DFT results

r2SCAN run on monoclinic lanthanum zinc carbide LaZnC (C2/m, #12), aluminum dopant on a zinc site (Al_Zn), 1 out of 8 finished: ΔE_sub = -0.21 eV
r2SCAN+D3(BJ) run on trigonal Sn2GeS2Se4 (P3m1, #156), bismuth dopant on a tin site (Bi_Sn) (next to 3 S and 3 Se), 1 out of 8 finished: ΔE_sub = 1.33 eV
r2SCAN+rVV10 run on CsCl-type RhIn (Pm-3m), Ge substituting for In, 1 in 16 (remark: doubtful: it includes the strain energy of another functional's geometry) finished: ΔE_sub = 0.69 eV
r2SCAN run on ScCuZnAl (F-43m), Mn substituting for Sc, 1 in 8 (remark: doubtful: it includes the strain energy of another functional's geometry) finished: ΔE_sub = 1.39 eV
PET-OMAD-S+D3(BJ) (machine-learned potential) run on monoclinic Ga3Al2As3Sb2 (C2, #5), selenium dopant on an arsenic site (Se_As) (next to 4 Al), 1 out of 9 finished: ΔE_sub = -0.28 eV
r2SCAN run on monoclinic Cd3SeTe2 (Cm, #8), bismuth dopant on a tellurium site (Bi_Te) (site 3 of 4), 1 out of 12 (remark: doubtful) finished: ΔE_sub = 2.17 eV
HSE06 run on orthorhombic copper germanium selenide, chlorine dopant on a selenium site (Cl_Se) (next to 3 Cu and 1 Ge), 1 out of 15 (remark: doubtful: it includes the strain energy of another functional's geometry) finished: ΔE_sub = 0.51 eV
r2SCAN run on tetragonal AgAlGeSe4 (I-4, #82), chlorine dopant on a selenium site (Cl_Se), 1 out of 20 finished: ΔE_sub = -0.09 eV
PBEsol run on trigonal calcium tin oxide Ca9Sn3O2 (P-3m1, #164), indium dopant on a tin site (In_Sn) (site 2 of 2), 1 out of 6 finished: ΔE_sub = 1.12 eV
PBEsol run on monoclinic WB (tungsten monoboride) (C2/c, #15), fluorine dopant on a boron site (F_B), 1 out of 14 finished: ΔE_sub = 1.93 eV
PET-MAD-S 1.6 (machine-learned potential) run on orthorhombic Ti3NTe (Cmcm, #63), bismuth dopant on a titanium site (Bi_Ti) (site 2 of 2), 1 out of 18 finished: ΔE_sub = 3.63 eV
PBEsol run on MgY3O (R-3m), Cd substituting for Mg, 1 in 7 finished: ΔE_sub = -0.71 eV
r2SCAN+rVV10 run on wurtzite-stannite Cu2CdSiS4, tantalum dopant on a copper site (Ta_Cu), 1 out of 8 (remark: doubtful: it includes the strain energy of another functional's geometry) finished: ΔE_sub = 3.75 eV
BEEF-vdW run on tetragonal intermetallic Zr2Pt9Sn (P4/mmm, #123), nickel dopant on a platinum site (Ni_Pt) (site 2 of 4), 1 out of 18 (remark: doubtful: it includes the strain energy of another functional's geometry) finished: ΔE_sub = 0.65 eV
PBEsol run on rhombohedral intermetallic Lu3Pd4 (R-3, #148), copper dopant on a palladium site (Cu_Pd) (site 2 of 3), 1 out of 16 finished: ΔE_sub = 1.33 eV
r2SCAN run on monoclinic rubidium thallium sulfide RbTlS5 (Cm, #8), chlorine dopant on a sulfur site (Cl_S) (site 3 of 3), 1 out of 20 finished: ΔE_sub = 0.10 eV
r2SCAN run on orthorhombic lead zirconium oxide, titanium dopant on a zirconium site (Ti_Zr), 1 out of 8 finished: ΔE_sub = 1.14 eV
r2SCAN+SOC run on tiemannite (mercuric selenide), phosphorus dopant on a selenium site (P_Se), 1 out of 27 (remark: doubtful: it includes the strain energy of another functional's geometry) finished: ΔE_sub = 1.17 eV
HSE06 run on tetragonal intermetallic WRuNi2 (I-4m2, #119), gold dopant on a ruthenium site (Au_Ru), 1 out of 8 (remark: doubtful: it includes the strain energy of another functional's geometry) finished: ΔE_sub = 0.71 eV
r2SCAN run on triclinic Pb7Se2Te5 (P-1, #2), bismuth dopant on a lead site (Bi_Pb) (site 1 of 4), 1 out of 14 finished: ΔE_sub = 1.32 eV
OFR2 run on rhombohedral Sb2Se2Te (R3m, #160), gold dopant on an antimony site (Au_Sb) (next to 6 Se), 1 out of 14 (remark: doubtful: it includes the strain energy of another functional's geometry) finished: ΔE_sub = 1.23 eV
AM05 run on rhombohedral manganese iron silicide MnFe3Si4 (R3, #146), germanium dopant on a silicon site (Ge_Si) (next to 6 Fe, 1 Mn and 6 Si), 1 out of 16 (remark: doubtful: it includes the strain energy of another functional's geometry) finished: ΔE_sub = 1.20 eV
r2SCAN run on monoclinic NaGeSbO5 (C2/c, #15), gallium dopant on a germanium site (Ga_Ge), 1 out of 6 finished: ΔE_sub = 2.02 eV
r2SCAN+rVV10 run on tetragonal copper titanium telluride Cu4TiTe4 (I-42m, #121), bismuth dopant on a tellurium site (Bi_Te), 1 out of 16 finished: ΔE_sub = 1.71 eV